Simulation summary

Formula & Symmetry & Case & Method & Remark & Result \\
\hline
Ga–Sn pair (neutral atoms, isolated) & - & lowest electronic state found, relative to the separate atoms & scalar-relativistic PBE0 & not checked against measurements & pair potential V(r) at r = 1.3 Å 43.28 eV; pair potential V(r) at r = 1.4 Å 27.90 eV; pair potential V(r) at r = 1.5 Å 17.95 eV; pair potential V(r) at r = 1.6 Å 11.37 eV; pair potential V(r) at r = 1.8 Å 4.009 eV; pair potential V(r) at r = 2 Å 0.716 eV \\
monoclinic zirconium(IV) oxide & - & Hg$_\text{Zr}$, net spin 0 μB at charge 0 and 1 μB at charge -1, in a metastable form at charge 0 & r2SCAN meta-GGA & a lower electronic state was found; one charge is never the lowest (negative U); the host also self-traps holes; such energies were too low in their lab check & vertical photoionisation energy for hole release from charge state 0 1.30 eV \\
the gas-phase reaction Mo(iPrCp)2H2 + NH3 → Mo(iPrCp)2H(NH2) + H2 & - & - & PBE0-D3(BJ) & not checked against measurements & enthalpy change of the reaction at 298 K 72.3 kJ mol⁻¹; entropy change of the reaction at 298 K and 1 bar -37 J/(mol K) \\
amorphous indium gallium oxide with an atomic In:Ga ratio of 1:2 & - & O atom (bonded to 3 Ga; 3.16 Å from the defect) at an O vacancy (charge 0; the missing O was bonded to 1 In and 2 Ga; nearest metals Ga at 1.6 Å, Ga at 1.8 Å, In at 2.2 Å, Ga at 3.2 Å and Ga at 3.5 Å) & LAK on r2SCAN geometries & such values missed their lab check; a learned potential made the glass & C_Q(¹⁷O) 4.23 MHz \\
cubic Y2O3 & Ia-3 & vacancy of O next to a vacancy of O, in its lowest form at each charge & DD-r2SCAN & the supercell may bias an open shell's anisotropy; not checked against measurements & biaxial strain coefficient of the defect formation energy ((001) plane, tensile positive), lowest value over all orientations, charge state +1, Fermi energy at the valence-band edge -32 meV/%; (dE_f/dε_∥)_max over orientations, (001) biaxial strain, tension positive, q = +1, E$_F$ = E$_{VBM}$ 6 meV/%; strain derivative of the defect formation energy for uniaxial stress along [110] (tensile strain positive), charge state +1, E$_F$ at the VBM, minimum over defect orientations -20 meV/%; maximum strain derivative of the defect formation energy over orientations, uniaxial tension along [110], charge state +1, Fermi level at the VBM 25 meV/% \\
bond scission of adsorbed CCHCHO that gives CHCHC* and O* on iridium (111) & - & - & RPBE//rev-vdW-DF2 & - & barrier height from the adsorbed reactant to the transition state 1.68 eV \\
P–W pair (neutral atoms, isolated) & - & lowest electronic state found, head-on collision, by centre-of-mass energy & scalar-relativistic ωB97M-V & not checked against measurements & closest-approach distance at 1000 eV 0.571 Å; closest-approach distance at 3000 eV 0.4023 Å \\
gas-phase reaction Cr(PF3)6 → Cr(PF3)5 + PF3 & - & - & r2SCAN-D4//PBE0-D3(BJ) & this method missed its lab check & bond dissociation enthalpy (BDE) at 298 K 206.8 kJ mol⁻¹ \\
elementary step NH$_3$* + Cl* → NH$_2$* + HCl* on Al/Rh-terminated RhAl(110) & - & - & harmonic transition-state theory on optB88-vdW//rev-vdW-DF2 & the same calculation in rev-vdW-DF2 missed its lab check on barriers; only an estimate, as no saddle converged & log10 of the forward rate coefficient in s⁻¹ per surface site at 200 °C, for unit coverages of the reactants -1.8; log10 of the forward rate coefficient in s⁻¹ per surface site at 300 °C, for unit coverages of the reactants 0.6; log10 of the forward rate coefficient in s⁻¹ per surface site at 400 °C, for unit coverages of the reactants 2.3; log10 of the reverse rate coefficient in s⁻¹ per surface site at 300 °C, for unit coverages of the reacting species 10.4 \\
cluster of 6 Pt atoms on the bare GaN(10$\bar{1}$0) surface & - & lowest form found, unreacted with the surface & rev-vdW-DF2 & the same calculation in r2SCAN+rVV10 missed its lab check; a larger cell may hold a lower, longer shape & energy gain per atom on clustering of isolated adatoms (positive if clustering is favorable) 0.86 eV; E_(N−1) + E$_1$ − E$_N$ (adsorbed clusters and isolated adatom) 1.31 eV; formation energy per atom relative to the bulk metal 1.01 eV; dissociation energy into adsorbed 4-atom and 2-atom clusters 2.03 eV; dissociation energy into adsorbed 3-atom and 3-atom clusters 2.28 eV \\
an N dangling bond (backed by two Si) with added H near the interface of Si3N4 on Si(001) & - & 0.1 Å into the Si from interface 2 & HISS & one site in one model; shallow levels aren't counted; a lower structure may be missing & q for all E$_F$ within the Si band gap 0.00 e \\
an O vacancy in amorphous In-Ga oxide (In:Ga = 2:1) & - & 180-atom sample no. 7 & HSE06 hybrid DFT & a learned potential made the glass; not checked against measurements; the RPA puts such levels lower in energy & (+2/0) charge transition level below the conduction band minimum, between the most stable site of each charge state -0.57 eV \\
OH-terminated amorphous SiO$_2$ (4.1 OH/nm²) & - & reaction O-H* + SiMe3(NEt2) → O-SiMe3* + HNEt2 (first ligand exchange), 1.45 nm² cell & r2SCAN+rVV10 & one patch of a glass that a learned potential made; the reference surface relaxed to a lower form & zero-point correction to E$_{ads}$ before reaction 0.02 eV; ZPE(separated products) − ZPE(separated reactants) 0.06 eV \\
gas-phase dissociation MgCp2 → MgCp + Cp & - & - & PBE0-D3(BJ)//ωB97X-D3(BJ) & not checked against measurements & bond dissociation energy at 0 K 3.32 eV \\
amorphous mixed oxide of indium, gallium and zinc in the atomic proportions 1:1:2 & - & O atom (bonded to 1 In, 1 Ga and 2 Zn; 2.68 Å from the defect) at an O vacancy (charge 0; the missing O was bonded to 2 In and 2 Zn; nearest metals Zn at 1.7 Å, In at 2.0 Å, In at 2.1 Å, Zn at 2.4 Å and In at 3.2 Å) & r2SCAN meta-GGA & not checked against measurements; a learned potential made the glass; with the core hole its sign may differ & O 1s XPS binding energy shift (initial-state approximation) referenced to the mean of all O sites in the defect-free film 0.52 eV; initial-state O 1s core-level binding energy shift relative to the same atom in the defect-free structure 0.16 eV \\
ligand exchange between [SiO(OH)$_3$]⁻ and C$_2$H$_4$O$_3$ yielding [Si(C$_2$H$_2$O$_3$)(OH)$_3$]⁻ and H$_2$O in aqueous solution & - & ligand, in any protonation state: glycolate & ωB97M-V/SMD//B3LYP-D4 with 12 explicit outer waters & not checked against measurements, and ωB97M-V/SMD's mean absolute error on binding constants is 1.8 log units & log_10 K (25 °C) 4.7; standard reaction free energy ΔG° at 25 °C -26.8 kJ mol⁻¹ \\
gaseous Al(SiH3)⁻ & - & doublet, anion of: (silyl)aluminium & ωB97X-D3(BJ) & - & distance between the aluminum and silicon atoms 2.542 Å \\
gas-phase reaction HfI4 + HOSiH2OSiH2OH → Hf(OSiH2OSiH2OH)I3 + HI & - & second reactant: a molecular model of a pair of neighbouring silanols; surface modeled: silica & ωB97X-D3(BJ) & the new group bends back onto the metal, which a surface may not allow & d(Hf–O) of the new bond in the first product 1.92 Å; Mayer bond order (MBO) of the newly formed Hf–O bond in the first product 1.08; d(H–O) of the new bond in the first product 0.97 Å; Mayer bond order (MBO) of the newly formed H–O bond in the first product 0.89; q_Hf (Hirshfeld, product 1) 0.54 e \\
NiAl(110) slab, initially bare, with Br surface coverage of 17.3 atoms per square nanometre & - & reaction 1/2 Br2(g) → Br(surface), 0.92 nm² cell & rev-vdW-DF2//r2SCAN+rVV10 & r2SCAN+rVV10 missed its lab check; a rebuilt layer, which a real surface needn't reach & mean energy change of the reaction on going from zero to this coverage -1.28 eV; mean ΔE$_{rxn}$ from 13.0 nm⁻² up to this coverage -0.66 eV \\
O-site vacancy at the (010)-plane 180° domain wall in Pca2₁ orthorhombic HfO$_2$ & - & with the tetragonal pattern kept and the polar layers in register, charge +1, defect at (0.25, 0.75, 0.25) of the non-polar parent's cell, 3-fold O site, one defect per 53 Å² of wall & LDA on r2SCAN+rVV10 geometries & not checked against measurements; uncorrected for its images' field, which can attract the wall & abs(E$_{domain}$ 1 − E$_{domain}$ 2) of the defect 0.005 eV \\
the gas-phase reaction TeI2 + NH3 → TeI(NH2) + HI & - & - & transition-state theory on CCSD(T)//ωB97M-V & not checked against measurements; the saddle lies below the separated products; the barrier from the reactants' complex may be much higher & log10 of the effective first-order rate constant in s⁻¹ for 100 Pa of coreactant at 200 °C -5.8; log10 of the effective first-order rate constant in s⁻¹ for 100 Pa of coreactant at 300 °C -4.4; log10 of the effective first-order rate constant in s⁻¹ for 100 Pa of coreactant at 400 °C -3.4 \\
dissociative electron ionisation of an isolated SiCl$_3$(O$_2$CH) molecule into SiCl$_2$(O$_2$CH)⁺, atomic chlorine and 2 outgoing electrons & - & - & CCSD(T)//ωB97X-D3(BJ) & not checked against measurements & 0 K thermochemical limit for the reaction 11.43 eV \\
transition state of the gas-phase silylation Ru(EtCp)2 + SiH4 → Ru(EtCp)(SiH3) + EtCpH & - & singlet path, step 1 of 2; EtCpH: 1-ethylcyclopentadiene & ωB97X-D3(BJ) & - & imaginary-mode wavenumber (magnitude) 210 cm⁻¹; Ru–H distance for the extra bond between the two reactants 1.98 Å; Ru–H Mayer BO (additional inter-reactant bond) 0.19; sum of Hirshfeld charges on the atoms of the first reactant 0.08 e \\
Al(acac)(CH3)2 adsorbed on Al-terminated RuAl(100) & - & acac: acetylacetonate & rev-vdW-DF2 & this method missed its lab check on binding energies & free energy of adsorption with harmonic vibrational contributions at 200 °C and 10 Pa -1.07 eV; free energy of adsorption with harmonic vibrational contributions at 300 °C and 10 Pa -0.73 eV; free energy of adsorption with harmonic vibrational contributions at 400 °C and 10 Pa -0.40 eV \\
Co(CH$_2$CHCH$_2$)(CO)$_3$* on Al/Co-terminated CoAl(110) precovered with 6.3 CH$_3$/nm² & - & 1.6 nm² cell & RPBE//rev-vdW-DF2 & the same calculation in rev-vdW-DF2 missed its lab check on clean surfaces; the program warned about an electronic state; it binds differently on the clean surface & ΔE$_{ads}$ relative to the clean surface (positive = weaker adsorption) -0.17 eV \\
Ru(EtCp)2 adsorbed on hydroxylated α-Al2O3(0001), with 15.3 bridging OH per nm² & - & coverage 0.73 per nm², intact & rev-vdW-DF2//r2SCAN+rVV10 & not checked against measurements & adsorption energy (negative if bound) -0.89 eV \\
reaction RhF6(g) + 5 SiH2I2(g) → RhSi(s) + 3/2 SiF4(g) + 5/2 SiI4(g) + 5 H2(g) & - & - & ωB97M-V with measured sublimation enthalpies and rev-vdW-DF2's formation energy of the solid & this method missed its lab check & reaction enthalpy at 298 K -20.20 eV \\
InGaZnO4 & P2/m & interstitial H next to interstitial O, with its cations ordered, in its lowest form at each charge & r2SCAN meta-GGA & the pair may not be bound; one charge would lose its carrier to a band; not checked against measurements & (+2/+1) level relative to the valence band maximum -0.46 eV; d(E$_T$ − E$_V$)/dp, +2/+1 level -38 meV/GPa; d[E$_C$ − ε(+2/+1)]/dP 58 meV/GPa \\
a single Ni adatom on bare ZrN(100) & - & unreacted with the surface & RPBE & the same calculation in r2SCAN+rVV10 missed its lab check & −E$_{ads}$, relative to the free atom (positive for stable adsorption) 2.74 eV \\
an isolated pair of neutral Kr and Lu atoms & - & lowest electronic state found, head-on collision, by centre-of-mass energy & scalar-relativistic r2SCAN & not checked against measurements & closest-approach distance at 1 eV 2.504 Å; closest-approach distance at 3 eV 2.157 Å; closest-approach distance at 10 eV 1.811 Å; closest-approach distance at 30 eV 1.504 Å; closest-approach distance at 100 eV 1.184 Å; closest-approach distance at 300 eV 0.922 Å \\
rock-salt magnesium monoxide & - & O vacancy, neutral, 1e20 defects/cm³ & PBEsol (partly with r2SCAN force constants) + T-matrix and Boltzmann transport & the same calculation in r2SCAN missed its lab check; the change in the bonds probably reaches beyond the atoms calculated; a lower structure may have been missed; this charge state may not be the stable one & drop in κ$_{lat}$ at T = 300 K 7.6 %; defect contribution to the thermal resistivity at 300 K 1.5 m K/kW \\
wurtzite zinc monoxide & - & F$_\text{O}$-v$_\text{Zn}$ associate, charge 0, spin 1/2, about C1 symmetry, nucleus: O with 4 Zn at 1.95 to 1.99 Å, 3.01 Å from the atom with the most spin & r2SCAN on HSE06 geometries & - & oxygen-17 quadrupole coupling constant (QCC) -0.65 MHz; spin-up minus spin-down electron count in the atom's Voronoi cell 0.041 electrons \\